Calculated properties

Compound; System; Functional; Remark; Anharmonic wavenumber (Morse estimate) [cm-1]
SiO2 (amorphous, surface OH: 4.1 nm⁻²); "band of the O-H stretch of hydrogen-bonded OH bonded to Si (the lower in wavenumber of 2 such; one mode per cell) at the reacting site before the step O-H* + O-SiCl3* → (O)2SiCl2* + HCl (earlier: SiCl4 binds at O-H and loses Cl as HCl), 1.5 nm² cell"; r2SCAN+rVV10; "such values missed their lab check in r2SCAN+rVV10; one small patch, and a learned potential made the glass; rough for a hydrogen-bonded group"; 3249
hydroxylated (0001) surface of α-Al2O3 at a bridging OH coverage of 15.3 nm⁻²; "band of the O-H stretch of hydrogen-bonded OH bonded to two Al (the higher in wavenumber of 2 such; one mode per cell) at the reacting site after the step O-H* + Hf(OMe)4 → O-Hf(OMe)3* + MeOH, 1.4 nm² cell"; r2SCAN+rVV10; "such values missed their lab check in r2SCAN+rVV10; the product may have lower forms; rough for a hydrogen-bonded group"; 3207
hydroxylated monoclinic HfO2(-111), with 2.3 terminal OH and 2.3 bridging OH per nm²; band of the O-H stretch of hydrogen-bonded OH bonded to two Hf (one mode per cell) at the reacting site before the step O-H* + SiMe3Cl → O-SiMe3* + HCl, 1.3 nm² cell; r2SCAN+rVV10; "such values missed their lab check in r2SCAN+rVV10; rough for a hydrogen-bonded group"; 2813
β-Si3N4(0001) surface terminated with 6.0 NH2 and 6.0 NH per nm²; "band of the N-H stretch of weakly hydrogen-bonded NH2 bonded to Hf and Si (the lower in wavenumber of 2 such; one mode per cell) at the reacting site after the step N-HfCl3* + NH3 → N-HfCl2(NH2)* + HCl (earlier: HfCl4 binds at N-H and loses Cl as HCl), 1.5 nm² cell"; r2SCAN+rVV10; "such values missed their lab check in r2SCAN+rVV10; the product may have lower forms; rough for a hydrogen-bonded group"; 3194
(10-10) face of AlN whose topmost Al atoms each carry one NH2 and whose topmost N atoms each carry one H; band of the symmetric N-H stretch of weakly hydrogen-bonded NH2 bonded to Al (6 modes per cell) at the reacting site before the step N-H* + MoO2Cl2 → N-MoO2Cl* + HCl, 0.9 nm² cell; r2SCAN+rVV10; rough for a hydrogen-bonded group; 3279